Computed values

formula; space group; system; method; remark; result
β-silicon nitride; -; C-C pair (C_N–C_Si), charge +2, spin 1/2, on the N site with 3 Si at a mean 1.73 Å, about Cs symmetry, nucleus: N with 1 C at 1.44 Å and 2 Si at 1.74 Å, 1.44 Å from the atom with the most spin; r2SCAN on HSE06 geometries; -; "quadrupole coupling eQVzz/h of ¹⁴N -3.87 MHz; net spin on the atom (in its Voronoi cell) 0.036 electrons"
otherwise H-passivated Si(001)-2×1 surface; -; reaction Cl* + H* → HCl(g) (recombinative desorption) at neighbouring atoms of two dimers in one row (Si-Cl and C-H), 2.36 nm² cell; transition-state theory on RPBE//r2SCAN+rVV10; "r2SCAN+rVV10 missed its lab check on barriers; a higher saddle may lie on the way; a lower path may exist; other bonds change too; the products lie above the transition state; the saddle may be that of another motion; the surface rearranged as it relaxed"; "log10 of the rate constant of crossing the barrier in s⁻¹ (400 °C) -8.8; log10 of the rate constant of crossing the barrier in s⁻¹ (600 °C) -3.2; log10 of the rate constant of crossing the barrier in s⁻¹ (800 °C) 0.2; log10 of the rate constant of crossing the barrier in s⁻¹ (1000 °C) 2.6"
amorphous indium gallium zinc oxide with an atomic ratio of In:Ga:Zn = 1:1:4; -; "O atom (bonded to 1 Ga and 2 Zn; 3.02 Å from the defect) at an O vacancy (charge +2; the missing O was bonded to 2 Ga and 1 Zn; nearest metals Zn at 2.6 Å, Ga at 3.0 Å, Zn at 3.1 Å, Ga at 3.1 Å and In at 3.1 Å)"; HSE06 on r2SCAN geometries; "such values missed their lab check; a learned potential made the glass; includes a lasting rearrangement of the glass"; quadrupole coupling C_Q of ¹⁷O 5.28 MHz
rock-salt TaC; Fm-3m; averaged over orientations, single crystal with fully diffuse surfaces; PBEsol + a Boltzmann size-effect model; "not checked against measurements; its bulk resistivity comes from a calculation that missed its lab check; the phonons aren't converged"; "square-wire resistivity at 295 K (5 nm wide) 29.1 μΩ cm; square-wire resistivity at 295 K (10 nm wide) 21.8 μΩ cm; square-wire resistivity at 295 K (20 nm wide) 18.4 μΩ cm; square-wire resistivity at 295 K (50 nm wide) 16.5 μΩ cm"
Rh(CH2CHCH2)(CO)* → Rh(CO)* + CH2CHCH2* on Rh(111); -; -; optB88-vdW//rev-vdW-DF2; "the same calculation in rev-vdW-DF2 missed its lab check; DFT didn't follow the whole path"; activation barrier from the adsorbed reactant 0.28 eV
HfO2/nitrided SiO2 on Si(001); -; "Si atom (bonded to 1 O at 1.72 Å and 2 Si at 2.44 Å; 0.0 Å from the defect's centre; at the Si/SiO2 interface at the channel's upper face) at a Si dangling bond (backed by two Si and one O) (charge -1; at the Si/SiO2 interface at the channel's upper face) in a stack"; HSE06 ΔSCF; "atoms' shifts narrowly missed their lab check; one small model of the interface; the frozen core made Si's shifts 12% too large in test molecules"; core-level Si 2p binding-energy shift (relative to the mean line inside the Si without the defect) -0.54 eV
zinc-blende gallium phosphide; -; Sn replacing P (Sn_P), in the growth that favours it most, with chemical potentials relative to the elements of 0 eV for Sn and -1.05 eV for P; r2SCAN with HSE06 band edges; not checked against measurements; "formation energy with Fermi level at valence band top (charge +3) 1.87 eV; formation energy with Fermi level at valence band top (charge +1) 1.30 eV; formation energy with Fermi level at valence band top (charge 0) 1.63 eV; formation energy with Fermi level at valence band top (charge -1) 2.40 eV; formation energy with Fermi level in mid gap 1.27 eV"
amorphous indium gallium zinc oxide with an atomic ratio of In:Ga:Zn = 5:1:6; -; "O atom (bonded to 2 In and 1 Zn; 3.40 Å from the defect) at an O vacancy holding one H (charge +1; as H on metal; the missing O was bonded to 1 In, 1 Ga and 2 Zn; nearest metals Ga at 1.8 Å, Zn at 2.0 Å, In at 2.1 Å, Zn at 2.7 Å and Zn at 3.0 Å)"; LAK on r2SCAN geometries; "such values missed their lab check; a learned potential made the glass"; quadrupole coupling C_Q of ¹⁷O 4.75 MHz